Computed values

1. Ag6CrCl8 (I4/mmm): r2SCAN (remark: the magnetic order is undecided) maximum local moment m_max 3.46 μB, μ_0M 0.14 T, energy by which FM order is favored over the best competing order 0.0 meV per magnetic atom
2. LuFe4P2 (P42/mnm): r2SCAN maximum local moment m_max 2.66 μB, μ_0M 1.26 T, absolute spin polarisation at the Fermi level 60 %, energy by which FM order is favored over the best competing order 41 meV per magnetic atom
3. Cu4ScO5 (I4/m): r²SCAN+rVV10 maximum local moment m_max 0.52 μB, μ_0M 0.36 T, absolute spin polarisation at the Fermi level 100 %, energy by which FM order is favored over the best competing order 13 meV per magnetic atom
4. monoclinic Zn2GdLiN16H32Cl8 (P2/m, No. 10): r²SCAN+rVV10 (remark: the magnetic order is undecided) maximum local moment m_max 6.90 μB, μ_0M 0.14 T, energy by which FM order is favored over the best competing order 0.0 meV per magnetic atom
5. GdCrAs30Te16Se32 (Cm): r²SCAN+rVV10 (remark: the magnetic order is undecided) maximum local moment m_max 7.01 μB, μ_0M 0.06 T, energy by which FM order is favored over the best competing order 0.0 meV per magnetic atom
6. tetragonal PdRuV (P4/nmm, No. 129): r2SCAN maximum local moment m_max 0.88 μB, μ_0M 0.00 T, absolute spin polarisation at the Fermi level 0.00 %, energy by which FM order is favored over the best competing order -13 meV per magnetic atom
7. monoclinic TaCu16Gd7O32 (P2, No. 3): r²SCAN+U (remark: the magnetic order is undecided) maximum local moment m_max 6.88 μB, μ_0M 0.44 T, energy by which FM order is favored over the best competing order -2 meV per magnetic atom
8. Al6GeTcSi16O42(O2)3 (P1): r²SCAN+rVV10 (remark: the magnetic order is undecided) maximum local moment m_max 1.58 μB, μ_0M 0.04 T, energy by which FM order is favored over the best competing order 0.0 meV per magnetic atom
9. tetragonal ScLu4Gd3H8O8 (P-4, No. 81): r2SCAN (remark: the magnetic order is undecided) maximum local moment m_max 6.83 μB, μ_0M 0.29 T, energy by which FM order is favored over the best competing order -2 meV per magnetic atom
10. tetragonal MoTi5N6 (P4/mmm, No. 123): r2SCAN maximum local moment m_max 0.43 μB, μ_0M 0.00 T, absolute spin polarisation at the Fermi level 0.00 %, energy by which FM order is favored over the best competing order -13 meV per magnetic atom
11. cubic Cr5O12 (Ia-3d, No. 230): r²SCAN+U maximum local moment m_max 2.32 μB, μ_0M 0.00 T, energy by which FM order is favored over the best competing order -11 meV per magnetic atom
12. NiPd2 (C2221): r2SCAN maximum local moment m_max 1.13 μB, μ_0M 0.43 T, absolute spin polarisation at the Fermi level 66 %, energy by which FM order is favored over the best competing order 52 meV per magnetic atom
13. orthorhombic Mo2BeO4 (Pnma, No. 62): r²SCAN+U (remark: the magnetic order is undecided) maximum local moment m_max 1.79 μB, μ_0M 0.00 T, energy by which FM order is favored over the best competing order -106 meV per magnetic atom
14. SrTiO2F (Pnma): r2SCAN maximum local moment m_max 0.67 μB, μ_0M 0.00 T, energy by which FM order is favored over the best competing order -9 meV per magnetic atom
15. triclinic RuSn7Ga16O40 (P1, No. 1): r²SCANh (remark: the magnetic order is undecided) maximum local moment m_max 1.12 μB, μ_0M 0.03 T
16. orthorhombic IrAlO4 (Cmmm, No. 65): HSE06 maximum local moment m_max 0.83 μB, μ_0M 0.00 T, energy by which FM order is favored over the best competing order -66 meV per magnetic atom
17. alpha-VO5S: r²SCAN+rVV10 maximum local moment m_max 0.72 μB, μ_0M 0.16 T, energy by which FM order is favored over the best competing order 1 meV per magnetic atom
18. rhombohedral Ru3RhTl4O14 (R-3m, No. 166): r2SCAN (remark: the magnetic order is undecided) maximum local moment m_max 1.23 μB, μ_0M 0.10 T, absolute spin polarisation at the Fermi level 28 %, energy by which FM order is favored over the best competing order -16 meV per magnetic atom
19. cubic RuCa3O (Pm-3m, No. 221): r2SCAN maximum local moment m_max 1.12 μB, μ_0M 0.04 T, absolute spin polarisation at the Fermi level 7 %, energy by which FM order is favored over the best competing order 53 meV per magnetic atom
20. Ti10O19 (P-1): r2SCAN (remark: the magnetic order is undecided) maximum local moment m_max 0.36 μB, μ_0M 0.08 T, absolute spin polarisation at the Fermi level 94 %
21. orthorhombic Mn2Pa (Cmcm, No. 63): r2SCAN maximum local moment m_max 3.30 μB, μ_0M 0.47 T, absolute spin polarisation at the Fermi level 38 %
22. Fe2Sn2Si (Cmme): r2SCAN maximum local moment m_max 2.31 μB, μ_0M 0.00 T, absolute spin polarisation at the Fermi level 0.00 %, energy by which FM order is favored over the best competing order -36 meV per magnetic atom
23. orthorhombic Pt8U4CaSrBa2 (Cmm2, No. 35): r2SCAN maximum local moment m_max 2.21 μB, μ_0M 0.00 T, absolute spin polarisation at the Fermi level 0.00 %, energy by which FM order is favored over the best competing order -16 meV per magnetic atom
24. trigonal Mn3Ba2Cs2TeO12 (P-3m1, No. 164): r²SCAN+U maximum local moment m_max 2.55 μB, μ_0M 0.00 T, energy by which FM order is favored over the best competing order -98 meV per magnetic atom
25. Hf11MoN16 (P2): HSEsol maximum local moment m_max 0.97 μB, μ_0M 0.00 T
26. tetragonal Y2Ba4O5 (P4/mmm, No. 123): r²SCAN+rVV10 (remark: the magnetic order is undecided) maximum local moment m_max 0.39 μB, μ_0M 0.04 T, absolute spin polarisation at the Fermi level 28 %
27. tetragonal CuCa15O16 (I-4m2, No. 119): r²SCAN0 (remark: the magnetic order is undecided) maximum local moment m_max 0.76 μB, μ_0M 0.03 T, energy by which FM order is favored over the best competing order 0.0 meV per magnetic atom
28. triclinic FeSi22O48P (P1, No. 1): r2SCAN (remark: the magnetic order is undecided) maximum local moment m_max 3.74 μB
29. Mo20FeSi42 (P2): r2SCAN maximum local moment m_max 2.03 μB, μ_0M 0.00 T, energy by which FM order is favored over the best competing order -16 meV per magnetic atom
30. triclinic Tc2Ti15Ca13Ba2O48 (P1, No. 1): r2SCAN (remark: the magnetic order is undecided) maximum local moment m_max 3.35 μB, μ_0M 0.03 T, energy by which FM order is favored over the best competing order -4 meV per magnetic atom
31. rhombohedral CsNi2GeO7As (R-3, No. 148): r²SCAN+U+rVV10 maximum local moment m_max 1.72 μB, μ_0M 0.00 T, energy by which FM order is favored over the best competing order -2.4 meV per magnetic atom
32. half-Heusler RuTiSb: r2SCAN maximum local moment m_max 0.55 μB, μ_0M 0.18 T, absolute spin polarisation at the Fermi level 48 %, energy by which FM order is favored over the best competing order 15 meV per magnetic atom